{"formula": "the reaction N2H4* → 2 NH2* on Mo(110) precovered with 2.3 acac per nm²", "case": "1.75 nm² cell, acac: acetylacetonate", "xc": "RPBE//rev-vdW-DF2", "remark": "the layer rearranges into a lower form than its reference; the layer has a lower arrangement that the search missed", "reverse activation barrier from the separately adsorbed products [eV]": 2.72}
{"formula": "the reaction SiH2Cl2* → SiH2Cl* + Cl* on Si-terminated MnP-type RhSi(011) (axes b < a < c) precovered with 8.8 Cl per nm²", "case": "1.58 nm² cell", "xc": "optB88-vdW//rev-vdW-DF2", "remark": "the same calculation in rev-vdW-DF2 missed its lab check on clean surfaces' barriers; the layer rearranges into a higher form than its reference, and a lower one may exist; an adsorbed state may be short-lived", "reverse activation barrier from the separately adsorbed products [eV]": 1.57}
{"formula": "dissociation of adsorbed RhF into adsorbed Rh and F on Rh(111) with 11.9 preadsorbed Zn atoms per nm²", "case": "1.01 nm² surface supercell", "xc": "r2SCAN+rVV10//rev-vdW-DF2", "remark": "the same calculation in rev-vdW-DF2 missed its lab check on clean surfaces' barriers; the surface itself rearranges; the layer rearranges into a higher form than its reference, and a lower one may exist; the slab's lower magnetic state isn't used", "reverse activation barrier from the separately adsorbed products [eV]": 0.06}
{"formula": "*CCHCHCHCHC → *CCHCHCHCC + *H on Ir(111) predosed with nitrogen to 3.9 atoms nm⁻²", "case": "1.03 nm² surface supercell", "xc": "rev-vdW-DF2", "remark": "this method missed its lab check on clean surfaces' barriers", "reverse activation barrier from the separately adsorbed products [eV]": 1.15, "energy of the transition state less that on the clean surface, both relative to the gas [eV]": 1.03}
{"formula": "reaction cyclo[C(CHCH2)CHCHCHCH]* → cyclo[C(CCH2)CHCHCHCH]* + H* on Ru/Si-terminated CsCl-type RuSi(110) precovered with 14.4 Si per nm²", "case": "0.97 nm² surface supercell", "xc": "RPBE//rev-vdW-DF2", "remark": "the surface itself rearranges; the barrier may be too high, as the path starts above the reactants' lowest state; the layer rearranges into a higher form than its reference, and a lower one may exist", "reverse activation barrier from the separately adsorbed products [eV]": 1.33}
{"formula": "reaction SiH3CH3* → CH3* + SiH3* on Si-terminated tetragonal MoSi2(112) precovered with 6.5 CH3 per nm²", "case": "1.24 nm² surface supercell", "xc": "rev-vdW-DF2", "remark": "this method missed its lab check on clean surfaces' barriers; the surface itself rearranges; the layer rearranges into a higher form than its reference, and a lower one may exist; the layer has a lower arrangement that the search missed; the barrier may be far too high, as the path may not begin at the reactant's lowest pose; counts from the reactant's rearranged layer; the top may be too high, as its layer is in a higher form than the reactant's; may include a further rebuilding of the surface", "reverse activation barrier from the separately adsorbed products [eV]": 2.22}
{"formula": "reaction Rh(CH2CHCH2)* → Rh* + CH2CHCH2* on Al/Rh-terminated RhAl(110) precovered with 3.0 Cl per nm²", "case": "1.01 nm² surface supercell", "xc": "r2SCAN+rVV10//rev-vdW-DF2", "remark": "the same calculation in rev-vdW-DF2 missed its lab check on clean surfaces' barriers; DFT didn't follow the whole path", "reverse activation barrier from the separately adsorbed products [eV]": 1.01, "energy of the transition state less that on the clean surface, both relative to the gas [eV]": 0.10}
{"formula": "cleavage of adsorbed SiHCl3 to adsorbed SiHCl2 plus adsorbed Cl on Ni-terminated δ-Ni2Si(100) (b < a < c) precovered to 22.9 Ni per nm²", "case": "1.05 nm² surface supercell", "xc": "r2SCAN+rVV10//rev-vdW-DF2", "remark": "the same calculation in rev-vdW-DF2 missed its lab check on clean surfaces' barriers; may include the slab's own magnetism; the saddle is mainly another motion than the bond's breaking", "reverse activation barrier from the separately adsorbed products [eV]": 2.77, "energy of the transition state relative to the gas-phase reactant [eV]": -0.81}
{"formula": "reaction SiH2Cl2* → SiH2Cl* + Cl* on Si-terminated TaSi2(10-12) precovered with 3.9 N(CH3)2 per nm²", "case": "1.53 nm² surface supercell", "xc": "rev-vdW-DF2", "remark": "this method missed its lab check on clean surfaces' barriers; the layer rearranges into a higher form than its reference, and a lower one may exist; further bonds break past the saddle", "reverse activation barrier from the separately adsorbed products [eV]": 1.18, "energy of the transition state relative to the gas-phase reactant [eV]": 0.41}
{"formula": "reaction SiH4* + F* → SiH3* + HF* on Si-terminated tetragonal WSi2(112) precovered with 16.9 F per nm²", "case": "1.24 nm² surface supercell", "xc": "r2SCAN+rVV10//rev-vdW-DF2", "remark": "the same calculation in rev-vdW-DF2 missed its lab check on clean surfaces' barriers; the surface itself rearranges; the layer rearranges into a higher form than its reference, and a lower one may exist; the layer has a lower arrangement that the search missed; may include a further rebuilding of the surface", "reverse activation barrier from the separately adsorbed products [eV]": 1.23}
{"formula": "AlH(CH3)2* → AlH(CH3)* + CH3* on aluminum-terminated θ-CuAl2(001) with 2.2 preadsorbed dimethylaminopropoxide/nm²", "case": "1.83 nm² cell, dmap: 1-dimethylamino-2-propoxide", "xc": "r2SCAN+rVV10//rev-vdW-DF2", "remark": "the same calculation in rev-vdW-DF2 missed its lab check on clean surfaces' barriers; the surface itself rearranges; the layer rearranges into a higher form than its reference, and a lower one may exist", "reverse activation barrier from the separately adsorbed products [eV]": 1.07, "energy of the transition state relative to the gas-phase reactant [eV]": -0.71}
{"formula": "SiH3Cl* → SiH2Cl* + H* on Si-terminated PtSi(011) (b < a < c) with 5.1 F nm⁻² preadsorbed", "case": "1.58 nm² surface supercell", "xc": "rev-vdW-DF2", "remark": "this method missed its lab check on clean surfaces' barriers; the surface itself rearranges; the layer rearranges into a higher form than its reference, and a lower one may exist; the products may have a lower form, or attract; the top lies below the separated reactants or products", "reverse activation barrier from the separately adsorbed products [eV]": -0.29}
{"formula": "dissociation of adsorbed SiH2I2 into adsorbed SiHI2 and H on the Si-terminated C54-TiSi2(111) surface precovered with 4.4 CH3CH(CH3)O/nm²", "case": "1.36 nm² surface supercell", "xc": "r2SCAN+rVV10//rev-vdW-DF2", "remark": "the same calculation in rev-vdW-DF2 missed its lab check on clean surfaces' barriers; the surface itself rearranges; the layer rearranges into a higher form than its reference, and a lower one may exist; the layer has a lower arrangement that the search missed; counts from the reactant's rearranged layer; the top may be too high, as its layer is in a higher form than the reactant's; the search may have missed a lower arrangement of the layer", "reverse activation barrier from the separately adsorbed products [eV]": 1.71}
{"formula": "conversion of adsorbed HCOOH to adsorbed HCOO plus adsorbed hydrogen on Ru(10-15) covered beforehand by 0.6 p-cymene per nm²", "case": "1.69 nm² cell, cymene: p-cymene", "xc": "optB88-vdW//rev-vdW-DF2", "remark": "the same calculation in rev-vdW-DF2 missed its lab check on clean surfaces' barriers; the search may have missed a lower arrangement of the layer", "reverse activation barrier from the separately adsorbed products [eV]": 1.99}
{"formula": "decomposition of adsorbed SiH2I2 to adsorbed SiH2I and adsorbed I on silicon-terminated NbSi2(10-12) with 13.7 preadsorbed silicon atoms per square nanometer", "case": "1.53 nm² surface supercell", "xc": "r2SCAN+rVV10//rev-vdW-DF2", "remark": "the same calculation in rev-vdW-DF2 missed its lab check on clean surfaces' barriers; the surface itself rearranges; the layer has a lower arrangement that the search missed", "reverse activation barrier from the separately adsorbed products [eV]": 1.56}
{"formula": "the reaction Si2H6* → 2 SiH3* on Co/Si-terminated CoSi(100) precovered with 3.4 CO per nm²", "case": "1.17 nm² cell", "xc": "optB88-vdW//rev-vdW-DF2", "remark": "the same calculation in rev-vdW-DF2 missed its lab check on clean surfaces' barriers", "reverse activation barrier from the separately adsorbed products [eV]": 0.79, "energy of the transition state relative to the gas-phase reactant [eV]": -1.63}
{"formula": "reaction H2O* → OH* + H* on Si-terminated IrSi(011) (axes b < a < c) precovered with 5.1 OH per nm²", "case": "1.57 nm² surface supercell", "xc": "rev-vdW-DF2", "remark": "this method missed its lab check on clean surfaces' barriers; the layer rearranges into a higher form than its reference, and a lower one may exist", "reverse activation barrier from the separately adsorbed products [eV]": 0.97}